DFT results

Compound; System; Functional; Remark; Result
a-SiO2 with a surface OH coverage of 4.1 per nm²; "reaction O-H* + Mo(C6H6)2 → O-Mo(C6H6)(C6H6·H)* at a full inhibitor layer of (dimethylamino)trimethylsilane (bound by SiMe3(NMe2) + H* → SiC3H9* + C2H7N; 2.8 per nm²), less one molecule per cell,, at a gas pressure of 10 Pa, in a 1.45 nm² simulation cell"; transition-state theory on optB88-vdW//r2SCAN+rVV10; "not checked against measurements; a structure isn't fully relaxed; one patch of a glass that a learned potential made; the product can fall back, so it assumes a further step that takes 1 s; the slab has a lower form; with estimated vibrations"; "log10(net TOF / s⁻¹) at 150 °C, without competing reactions -14.0; log10(net TOF / s⁻¹) at 250 °C, without competing reactions -12.4; log10(net TOF / s⁻¹) at 350 °C, without competing reactions -12.6"
amorphous Si3N4 with 4.3 NH2 and 4.3 NH sites per square nanometer on which Mo(cht)(CO)3 has released CO to leave adsorbed Mo(cht)(CO)2; reaction Mo(cht)(CO)2* + H2 → Mo(cht)(CO)(H2)* + CO, at a gas pressure of 10 Pa, in a 1.16 nm² simulation cell; transition-state theory on optB88-vdW//r2SCAN+rVV10; "not checked against measurements; its edge-sharing tetrahedra may be unusually reactive; one patch of a glass that a learned potential made; the slab has a lower form; with estimated vibrations"; "log10(net TOF / s⁻¹) at 150 °C, without competing reactions -20.0; log10(net TOF / s⁻¹) at 250 °C, without competing reactions -15.5; log10(net TOF / s⁻¹) at 350 °C, without competing reactions -12.5; log10(net TOF / s⁻¹) at 450 °C, without competing reactions -10.2"
clean Ru(0001); "reaction HfCl4 → HfCl3* + Cl* at a full inhibitor layer of 3-hexyne (bound by hexyne → C6H9* + ½ H2; 3.2 per nm²), at a gas pressure of 10 Pa, in a 1.57 nm² simulation cell"; transition-state theory on optB88-vdW//r2SCAN+rVV10; "not checked against measurements; an unconfirmed saddle; the product can fall back, so it assumes a further step that takes 1 s; with estimated vibrations"; "log10(net TOF / s⁻¹) at 150 °C, without competing reactions -16.6; log10(net TOF / s⁻¹) at 250 °C, without competing reactions -15.9; log10(net TOF / s⁻¹) at 350 °C, without competing reactions -15.5"
a-Al2O3 with a surface OH coverage of 7.2 per nm²; reaction EtI → I* + C2H5* (EtI = iodoethane), at a gas pressure of 10 Pa, in a 1.11 nm² simulation cell; transition-state theory on rev-vdW-DF2//r2SCAN+rVV10; "this method missed its lab check on sticking probabilities; one patch of a glass that a learned potential made; other bonds change too; the product can fall back, so it assumes a further step that takes 1 s; the slab has a lower form; with estimated vibrations"; "log10(net TOF / s⁻¹) at 150 °C, without competing reactions -11.9; log10(net TOF / s⁻¹) at 250 °C, without competing reactions -12.3; log10(net TOF / s⁻¹) at 350 °C, without competing reactions -12.5; log10(net TOF / s⁻¹) at 450 °C, without competing reactions -12.7"
clean W(110); "reaction [C4H10O3Si]H* + MoCl5 → [C4H10O3Si]MoCl4* + HCl at a full inhibitor layer of butyltrihydroxysilane (bound by Si(nBu)(OH)3 → SiC4H11O3* + ½ H2; 5.4 per nm²), at a gas pressure of 10 Pa, in a 1.48 nm² simulation cell"; transition-state theory on r2SCAN+rVV10; "not checked against measurements; each molecule is taken to wait as the bound ion; from a constrained structure, not a true saddle; the adsorbed precursor is ionized, so this holds only at about one per cell; with estimated vibrations"; "log10(net TOF / s⁻¹) at 250 °C, without competing reactions -10.6; log10(net TOF / s⁻¹) at 400 °C, without competing reactions -5.9; log10(net TOF / s⁻¹) at 550 °C, without competing reactions -4.8"